## CaCo2Sn2 in I4/mmm, (101) surface, 11.7 Å film
BEEF-vdW results
remark: doubtful: it includes the strain energy of another functional's geometry
surface energy: 1.1 J/m²

## SrAu3 (11-20) in R-3m, 7.0-Å-thick slab
PET-OMat-S (machine-learned potential) results
surface energy: 0.7 J/m²

## ScPd5Zn4 (110) in P4/mmm, 4.5-Å-thick slab
AM05 results
remark: doubtful: it includes the strain energy of another functional's geometry
surface energy: 1.5 J/m²

## NaPdTl2F6 (100) in I4/mmm, 5.9-Å-thick slab
PET-MAD-S 1.6 (machine-learned potential) results
surface energy: 0.4 J/m²

## ZrTiSi (100) in P4/nmm, 7.5-Å-thick slab
WC results
remark: doubtful: it includes the strain energy of another functional's geometry
surface energy: 2.5 J/m²

## Cs2CuBrCl6 (100) in I4/mmm, 11.2-Å-thick slab
LDA results
remark: doubtful: it includes the strain energy of another functional's geometry
surface energy: 0.2 J/m²

## La2Pd6Al (0001) in R-3m, 17.4-Å-thick slab
vdW-DF-C09 results
remark: doubtful: it includes the strain energy of another functional's geometry
surface energy: 1.3 J/m²

## SnSi3CGe3 (010) in Amm2, 20.6-Å-thick slab
HSE06 results
remark: doubtful: it includes the strain energy of another functional's geometry
surface energy: 0.4 J/m²

## Bi2Te2Se in P21/m, (100) surface, 12.3 Å film
LAK results
remark: doubtful: it includes the strain energy of another functional's geometry
surface energy: 0.1 J/m²

## KBiSSe in R3m, (11-20) surface, 8.3 Å film
PET-OMAD-S+D3(BJ) (machine-learned potential) results
surface energy: 0.6 J/m²

## Zn4Ga5Al2 (100) in C2/m, 10.4-Å-thick slab
r2SCAN results
remark: doubtful: it includes the strain energy of another functional's geometry
surface energy: 0.5 J/m²

## Ba4Mg3 (101) in I4/mmm, 4.2-Å-thick slab
PBEsol results
surface energy: 0.5 J/m²

## Ru3Co3Ni2Al4 (100) in P2/m, 6.1-Å-thick slab
HSE06 results
remark: doubtful: it includes the strain energy of another functional's geometry
surface energy: 2.0 J/m²

## TiVC (100) in I-4m2, 4.1-Å-thick slab
r2SCAN results
surface energy: 2.1 J/m²

## Pt3Ag2 (10-11) in R-3m, 9.6-Å-thick slab
PET-OMat-S (machine-learned potential) results
surface energy: 1.4 J/m²

## ZrAgAl (10-10) in P-62m, 17.6-Å-thick slab
r2SCAN+SOC results
remark: doubtful: it includes the strain energy of another functional's geometry
surface energy: 1.9 J/m²

## AgCu3Al3 (11-20) in R3m, 4.1-Å-thick slab
HSE06 results
remark: doubtful: it includes the strain energy of another functional's geometry
surface energy: 1.1 J/m²

## CdZn2S2Te (11-20) in P3m1, 8.1-Å-thick slab
r2SCAN results
surface energy: 0.3 J/m²

## Ti2Mo2Ru (110) in I4/mmm, 6.5-Å-thick slab
HSE06 results
remark: doubtful: it includes the strain energy of another functional's geometry
surface energy: 2.9 J/m²

## CaCu2Si (10-10) in P6_3/mmc, 10.5-Å-thick slab
PBEsol results
surface energy: 1.5 J/m²

## TaNbW4 (11-20) in P-3m1, 9.0-Å-thick slab
optPBE-vdW results
remark: doubtful: it includes the strain energy of another functional's geometry
surface energy: 3.0 J/m²

## RuNi3Al4 (110) in P4/mmm, 6.2-Å-thick slab
HSE06 results
remark: doubtful: it includes the strain energy of another functional's geometry
surface energy: 1.9 J/m²

## NaCl-type GaTe (001), 17.4-Å-thick slab
PET-MAD-S 1.6 (machine-learned potential) results
surface energy: 0.2 J/m²

## Sr3Ir2Ga4 (010) in C2/m, 6.7-Å-thick slab
PET-OMat-S (machine-learned potential) results
surface energy: 0.8 J/m²